Simulation summary

At the PBEsol on HSE06 bands + SOC level, Janus SnSSe in P3m1 (+1% biaxial strain in the (0001) plane) shows a one-third of the trace of the electron mobility tensor at room temperature of 97.19 cm2/V·s, an average electron mobility μe parallel to the strain plane at room temperature of 93.53 cm2/V·s, an electron mobility perpendicular to the strained plane at room temperature of 104.5 cm2/V·s, a direction-averaged hole drift mobility at room temperature of 33.16 cm2/V·s, an in-plane averaged hole mobility μh (strained plane, T = 300 K) of 15.24 cm2/V·s and a μh (300 K, perpendicular to the strained plane) of 68.99 cm2/V·s.